Calculated properties

hexagonal RbSrSb (space group P6₃/mmc, No. 194) by PBEsol → B0 26 GPa
tetragonal Fe₄CoNi₁₅ (space group P4/mmm, No. 123), pressure: 6 GPa by r²SCAN → a-axis lattice constant 3.473 Å, unit cell dimension c 17.45 Å, ρ_calc 9.173 g/cm3, mean distance to the closest neighbouring atom 2.456 Å, minimum distance from Ni to its nearest neighbors 2.456 Å, maximum first-shell bond length around nickel 2.465 Å
orthorhombic PtRh₃Al (space group Imm2, No. 44) by r²SCAN → density of states within about 0.2 eV of the Fermi energy 0.896 states/eV per atom, arithmetic mean of the Voigt and Reuss shear moduli 94.17 GPa, Young's modulus (Voigt–Reuss–Hill average) 250.5 GPa, polycrystalline Poisson's ratio ν (Hill average) 0.330, longitudinal wave speed cL in a polycrystal 5.430 km/s, shear sound speed (polycrystalline) 2.736 km/s
MgNb3Ir2NiIn2 (space group Amm2) by PBEsol → ΔEf -0.3 eV/atom
monoclinic RbKCo₄Te₄ (space group C2/m, No. 12), ferromagnetic (110) planes stacked antiferromagnetically by r²SCAN (remark: doubtful: it includes the strain energy of another functional's geometry) → total energy with respect to the ferromagnetically initialised solution 51.38 meV per Co atom
LaY5Sc2O12 (space group P1), at 3 GPa by HSE06 → computed lowest direct bandgap 6.163 eV, median photon energy hν for optical transitions 10.46 eV
tetragonal Ca₂TiO₄ (space group P4₁22, No. 91), uniaxial [001] strain of +1.5% by HSE06 → computed VBM–CBM gap 4.9 eV
orthorhombic C₁₄H₉I (space group Pnma, No. 62) by r²SCAN+D3(BJ) → minimum optical phonon frequency ω_min at the Γ point (imaginary modes negative) 19.56 cm-1
Pd2Se3 (space group R-3m) by HSE06 → computed VBM–CBM gap 0.0 eV
monoclinic Fe₂Pt₃Ni₂ (space group Cm, No. 8) by optPBE-vdW → density of states within about 0.2 eV of the Fermi energy 1.059 states/eV per atom, spin polarization near EF -48.98 %, highest spin moment of any atom 2.916 μB
MnRu2Ga (space group R-3m), +0.75% biaxial strain in the (10-10) plane by PBEsol+DMFT → computed VBM–CBM gap 0.0 eV
BaMgPF (space group P4/nmm) by LDA → single-crystal elastic constant C33 76.85 GPa, single-crystal elastic constant C44 38.16 GPa, polycrystalline Poisson's ratio ν (Hill average) 0.252, longitudinal wave speed cL in a polycrystal 5.074 km/s, shear sound speed (polycrystalline) 2.924 km/s, Debye temperature from elastic constants 351.1 K
monoclinic TaPCl (space group Cm, No. 8), under biaxial strain of +1% in the (001) plane by rev-vdW-DF2 → mean atomic volume 19 A^3/atom
trigonal PbBeZnSe₃ (space group P3m1, No. 156) by B3LYP → computed VBM–CBM gap 1.2 eV
C4Br2F6Te (space group C2/c) by vdW-DF2 → hole conductivity effective mass (directional harmonic mean) 2.613 m_e
tetragonal Sr₂LaSnO (space group P4/mmm, No. 123) by r²SCAN → B0 57 GPa
rhombohedral Sr₂SeI₂ (space group R3̄m, No. 166) by HSE06+D3 → mean atomic volume 39 A^3/atom
triclinic C₁₅H₁₀O₂ (space group P1̄, No. 2), pressure: 1.5 GPa by rVV10 → computed VBM–CBM gap 1.5 eV
tetragonal Cu₂HgSnSe₄ (space group I4̄, No. 82) by PET-MAD-S 1.6 (machine-learned potential) → single-crystal elastic constant C44 28.97 GPa, polycrystalline Poisson's ratio ν (Hill average) 0.347, longitudinal wave speed cL in a polycrystal 3.603 km/s, shear sound speed (polycrystalline) 1.742 km/s, Debye temperature from elastic constants 200.0 K
orthorhombic MgSc₂Te₄ (space group Ama2, No. 40) by PBEsol → ΔEf -0.8 eV/atom
cubic V₄RhPt (space group F4̄3m, No. 216) by LDA → density of states within about 0.2 eV of the Fermi energy 0.944 states/eV per atom
monoclinic YSc₂In₂N₅ (space group C2/c, No. 15) by MACE-MPA-0 (machine-learned potential) → ΔEf -1.0 eV/atom
monoclinic ScHf₂NbC₄ (space group P2/m, No. 10) by r²SCAN → average distance from the Nb site to its 6 nearest neighbors 2.268 Å
rhombohedral GaBiS₂ (space group R3̄m, No. 166) by r²SCAN → mean atomic volume 24 A^3/atom
monoclinic AuAgBr₅ (space group C2/m, No. 12) by HSE06+D3(BJ) → computed VBM–CBM gap 0.0 eV
trigonal SnZn₂SeTe₂ (space group P3m1, No. 156) by HSE06 → computed VBM–CBM gap 0.8 eV
hexagonal SrHSeBr (space group P6₃mc, No. 186) by r²SCAN → mean atomic volume 28 A^3/atom
Sc2AuIn8 (space group P4/mmm) by PBEsol → minimum optical phonon frequency ω_min at the Γ point (imaginary modes negative) 39.86 cm-1
tetragonal Pd₁₂InSn₂ (space group I4/m, No. 87) by WC → computed VBM–CBM gap 0.0 eV
ilmenite-type zinc metatitanate (space group R3̄, No. 148) by HSE06 → computed lowest direct bandgap 4.860 eV, hole conductivity effective mass (directional harmonic mean) 1.347 m_e [lab value: band gap 3.1 eV]
triclinic Hf₄Pt₄Zn₃Cd (space group P1̄, No. 2), under biaxial strain of +2.4% in the (010) plane by r²SCAN → a-axis lattice constant 5.084 Å, b-axis length 6.819 Å, unit cell dimension c 7.082 Å, ρ_calc 13.95 g/cm3, mean distance to the closest neighbouring atom 2.678 Å, minimum distance from Zn to its nearest neighbors 2.603 Å
Ti3Nb (space group Pmmn), +1.5% shear strain between [100] and [010] by r²SCAN → mean distance to the closest neighbouring atom 2.759 Å, minimum distance from Ti to its nearest neighbors 2.748 Å, maximum first-shell bond length around titanium 3.048 Å